Computed values

1. Cu2O in Pn-3m, F on O's site: r²SCAN with HSE06 band edges (remark: this method missed its lab check) lowest stable charge state q -1 e
2. the gas-phase dissociative electron attachment e⁻ + SiCl2(SMe) → SiCl2 + SMe⁻: CCSD(T)//ωB97X-D3(BJ) (remark: not checked against measurements) thermodynamic threshold energy at 0 K 0.08 eV